{"formula": "tetragonal Be1 Hg3 Te4", "sg": "I4̄2m", "xc": "r²SCAN", "bulk modulus B_0 [GPa]": 44}
{"formula": "trigonal O9 Ta2 Zn4", "sg": "P3̄c1", "xc": "HSE", "calculated energy gap [eV]": 4.78}
{"formula": "tetragonal lithium lutetium fluoride", "xc": "r²SCAN0", "ε_s": 7.2}
{"formula": "monoclinic As2 Mn1 S4", "sg": "C2/m", "xc": "r²SCAN+rVV10", "r2SCAN BTE mean free path Λ_50 at 50% thermal conductivity accumulation at 300 K [nm]": 14.8, "proportion of heat-carrying phonon scattering due to four-phonon interactions in an r2SCAN BTE calculation at 300 K [%]": 7.0}
{"formula": "Mg2Zr3O8", "sg": "P63mc", "case": "(10-13) surface", "xc": "r²SCAN", "γ_surf [J/m²]": 1.19}
{"formula": "NbBr2Cl2", "sg": "Immm", "case": "(001) surface", "xc": "r²SCAN+rVV10", "γ_surf [J/m²]": 0.15}
{"formula": "La2SeF4", "sg": "R-3m", "xc": "HSE06+D3", "volume per atom [A^3/atom]": 16.3}
{"formula": "trigonal Mg2 O3 V1", "sg": "P3̄m1", "case": "temperature: 300, mass of: V, mass: 24.3", "xc": "Boltzmann equation in r²SCAN, with V's mass set to 24.3", "remark": "without scattering by spins", "b-axis lattice thermal conductivity at 300 K (BTE, r2SCAN) with the atomic mass of one element changed [W m-1 K-1]": 41.57, "phonon thermal conductivity in the c direction at 300 K from the BTE with r2SCAN force constants and one element assigned a different mass [W m-1 K-1]": 43.21}
{"formula": "monoclinic Al5 Sb3 Te3", "sg": "Cm", "case": "temperature: 300", "xc": "Boltzmann equation in r²SCAN", "directionally averaged lattice thermal conductivity κ_L at 300 K from the r2SCAN phonon BTE [W m-1 K-1]": 10.21, "lowest directional κ_L at 300 K (r2SCAN, phonon BTE) [W m-1 K-1]": 9.20, "max-to-min anisotropy ratio of the phonon thermal conductivity at 300 K from r²SCAN BTE calculations": 1.24, "mean fractional phonon linewidth ⟨Γ/ω⟩ at T = 300 K from r²SCAN [%]": 0.4, "wave-like tunneling fraction of the lattice thermal conductivity at 300 K calculated with r2SCAN [%]": 0.67}
{"formula": "orthorhombic Hg1 Pb1 Se1", "sg": "Cmme", "xc": "r²SCAN+rVV10, for the best-conducting or the mean polarisation", "remark": "above a zero of ε1 at 0.65 eV that is too damped to count", "lowest plasmon excitation energy (polarization-averaged or polarized along the best-conducting direction) [eV]": 12.54}
{"formula": "tetragonal Ge1 Mo1 O4", "sg": "I4₁md", "xc": "Boltzmann equation in r²SCAN", "remark": "without scattering by electrons or spins", "max-to-min anisotropy ratio of the phonon thermal conductivity at 300 K from r²SCAN BTE calculations": 1.70, "smallest principal value of the lattice thermal conductivity tensor at 300 K calculated with the r²SCAN functional [W m-1 K-1]": 18.44, "directionally averaged lattice thermal conductivity κ_L at 300 K from the r2SCAN phonon BTE [W m-1 K-1]": 22.74}
{"formula": "orthorhombic La1 P1 S1", "sg": "Pnma", "xc": "r²SCAN", "mass density [g/cm^3]": 4.78, "energy relative to competing phases [meV atom⁻¹]": -66, "cohesive energy per atom [eV per atom]": 5.33}
{"formula": "monoclinic Bi1 In3 S6", "sg": "P2₁/m", "xc": "phonons at Γ and the response to a field (r²SCAN+rVV10)", "ε_s (AMSET input)": 43.9, "effective polar optical phonon energy [meV]": 23}
{"formula": "C49 titanium digermanide", "xc": "r²SCAN", "mass density [g/cm^3]": 6.65, "energy relative to competing phases [meV atom⁻¹]": 39, "cohesive energy per atom [eV per atom]": 4.55, "DOS at the Fermi level [per eV per atom]": 0.26, "measured": "TiGe2 (TiSi2 type, Fddd): density 6.69 g/cm³ (X-ray)"}
{"formula": "tetragonal As1 Bi1 O1 Sr4", "sg": "I4mm", "xc": "perturbation theory (r²SCAN)", "ion-clamped dielectric constant passed to AMSET": 7.3}
{"formula": "mullite-type BiMn₂O₅", "xc": "r²SCAN", "maximum on-site magnetic moment [Bohr magnetons]": 3.18, "magnetisation μ_0M [T]": 0.00, "min(E_non-FM) − E_FM [meV per magnetic atom]": -25}
{"formula": "orthorhombic Au5 Cu6 Si1", "sg": "Immm", "xc": "r²SCAN", "median-to-maximum ratio of the plasma frequencies along the three principal axes": 0.97, "integrated solar absorptance A_sol of an optically flat surface [%]": 25, "light transmittance τ_v of a layer of thickness 10 nm under daylight illumination [%]": 37, "plasmonic quality factor −ε_1/ε_2 at 633 nm": 1.37, "optical reflectivity at a wavelength of 633 nm [%]": 74, "reflectance difference between polarizations at 633 nm [points]": 10}
{"formula": "rhombohedral Al1 B2 O6 Sc1", "sg": "R3̄", "xc": "Boltzmann equation in r²SCAN", "off-diagonal share of the lattice thermal conductivity at 300 K from r2SCAN Boltzmann transport [%]": 1.79, "max-to-min anisotropy ratio of the phonon thermal conductivity at 300 K from r²SCAN BTE calculations": 1.15, "lowest directional κ_L at 300 K (r2SCAN, phonon BTE) [W m-1 K-1]": 19.77, "⟨Γ/ω⟩ (phonon BTE, r2SCAN, 300 K) [%]": 0.84, "orientationally averaged κ_lat at 300 K from r2SCAN [W m-1 K-1]": 21.8}
{"formula": "monoclinic Ag1 Cs1 N2 O6", "sg": "C2/m", "xc": "r²SCANh", "formation energy per atom [eV per atom]": -0.68}
{"formula": "Cs2NiF6", "sg": "Fm-3m", "xc": "r²SCAN", "bulk modulus B_0 [GPa]": 20}
{"formula": "AgAl3As2Te2", "sg": "P-4m2", "case": "temperature: 300", "xc": "Boltzmann equation in PBEsol", "mean κ_L at 300 K (BTE, PBEsol) [W m-1 K-1]": 3.10, "smallest eigenvalue of κ_lat (PBEsol, phonon BTE, T = 300 K) [W m-1 K-1]": 1.41, "PBEsol-BTE phonon thermal conductivity anisotropy factor (maximum/minimum) at T = 300 K": 2.79, "mean relative phonon linewidth at 300 K (BTE, PBEsol) [%]": 2.04, "ratio of off-diagonal to total phonon thermal conductivity at 300 K in a PBEsol BTE calculation [%]": 2.77}
{"formula": "huebnerite manganese tungstate", "xc": "HSE", "calculated energy gap [eV]": 3.14}
{"formula": "monoclinic S2 Te1 Zn3", "sg": "Cc", "xc": "r²SCAN", "lattice thermal conductivity κ_a at 300 K from r2SCAN BTE calculations [W m-1 K-1]": 14.98, "κ_L along b at 300 K (r2SCAN, phonon BTE) [W m-1 K-1]": 12.53, "κ_L,c(300 K) from DFT (r2SCAN) + phonon BTE [W m-1 K-1]": 13.79, "r2SCAN BTE mean free path Λ_50 at 50% thermal conductivity accumulation at 300 K [nm]": 218.2, "κ_L (avg., isotopically pure, 300 K, r2SCAN-BTE) [W m-1 K-1]": 14.48, "proportion of heat-carrying phonon scattering due to four-phonon interactions in an r2SCAN BTE calculation at 300 K [%]": 17.0}
{"formula": "hexagonal B6 Nb2 V1(101̄3) surface", "sg": "P6/mmm", "xc": "r²SCAN", "workfunction [eV]": 4.44}